alpha-quartz SiO2 [P3221], Zr on Si's site next to a vacancy of O, charge -1, spin 1/2, about C1 symmetry, nucleus: Zr with 3 O at 1.98 to 2.01 Å, part of the defect and with the most spin by PBEsol on HSE06 geometries (remark: not checked against measurements) → ⁹¹Zr quadrupole coupling constant CQ 39.2 MHz
a-InGaZnO4 (cooling rate 3 K/ps), Ga atom (bonded to 5 O at 1.91 to 1.98 Å), quenched sample no. 4, free of defects by r²SCAN (remark: such values missed their lab check; a learned potential made the glass; the sign means little, as η is near 1) → ⁷¹Ga quadrupole coupling constant (C_Q) 10.1 MHz, η (EFG) 0.91